Calculated properties

O hopping along Si⁰-Si²⁺-O at a Si(111)/SiO2 interface, model D (entry 21: Si-Si 2.40 Å, Si-O-Si 129°) at -1.5% strain; HSE06; migration energy 6.41 eV
H hopping along Si¹⁺-Si²⁺-O at a Si(110)/SiO2 interface, model H (entry 51: Si-Si 2.36 Å, Si-O-Si 144°); PET-MAD (a learned potential); migration energy 1.56 eV
S migration along Si¹⁺–O–Si⁴⁺ at the Si(110)/SiO2 interface (model A, crossing 28, Si–O–Si angle 150°); PET-MAD (a learned potential); migration energy 1.71 eV
C atom diffusing along Si(0)–Si(II)–O at the model B (001) Si–SiO2 interface (entry 38, 2.33 Å Si–Si bond, 147° Si–O–Si angle); r²SCAN (CP2K, relaxed, arrangements: 3, force limit: 0.025, mesh basis: TZV2P, test path: True); migration energy 2.58 eV
boron diffusing via Si⁰–Si³⁺–O at the SiO2/Si(110) interface strained by -1.2% (model A, entry 34: d(Si–Si) = 2.42 Å, ∠Si–O–Si = 143°); r²SCAN (VASP, relaxed, arrangements: 3, test path: True); migration energy 1.85 eV
Si atom jump along Si(1+)–O–Si(4+) (across 28, θ(Si–O–Si) = 150°) in Si(110)/SiO2 interface model A; HSE06 (CP2K, on relaxed structures, auxiliary basis: admm-tz2p); migration energy 2.52 eV
Si(001)/SiO2 interface (model A, +0.1% strain) with Ge hopping along the O–Si⁴⁺–O segment around site 17 (Si–O–Si bond angles: 142°, 165°); HSE06 (VASP, on relaxed structures, spin orbit: False); migration energy 0.86 eV
P jump along Si(0)-Si(II)-O in model E of the Si(110)–SiO2 interface (entry no. 30, Si-Si distance 2.35 Å, Si-O-Si angle 138°); r²SCAN (VASP, on a learned potential's structure, mesh: 2); migration energy 0.61 eV
Cu hopping along O-Si⁴⁺-O in amorphous SiO2, model B (around 70: Si-O-Si 132° and 141°) with charge +1; HSE06 (VASP, on relaxed structures, arrangements: 3, mesh: 1, relaxer: hse06, test path: True); migration energy 0.0100 eV
P hopping along Se(for Si⁰)-Si¹⁺-O at a Si(110)/SiO2 interface, model A (entry 27: Si-Si 2.33 Å, Si-O-Si 143°) at -1.2% strain; HSE06; migration energy 1.71 eV
lithium hopping along the O-Si⁴⁺-O unit at site 30, with Si-O-Si bond angles of 161° and 154°, in model A of the SiO2/Si(001) interface (net charge +1); r²SCAN (VASP, relaxed, mesh: 1, repeats: 2x2x1); migration energy 0.94 eV
O hopping along O-Ge(for Si⁴⁺)-O in amorphous SiO2, model A (around 49: Si-O-Si 131° and 146°) at -2.2% strain; HSE06 (VASP, on a learned potential's structure, spin orbit: False); migration energy 2.25 eV
O hopping along O-V(for Si⁴⁺)-CH2(for O) in amorphous SiO2, model B (around 110: Si-O-Si 144° and 135°); PET-MAD (a learned potential); migration energy 0 eV
fluorine jump along Si(IV)-O-Si(IV) in amorphous SiO2 model A with net charge -1 (across bridge 20, Si-O-Si bond angle of 133°); HSE06; migration energy 0.93 eV